First-principles data

Within PBEsol, the Hf_In defect in indium(III) arsenide (q = +1) (remark: the host's gap nearly or wholly closes in this functional) is found to have a longitudinal force constant ΦL(Hf–As) for the 4 As atoms nearest to Hf of 7.3 eV/Å².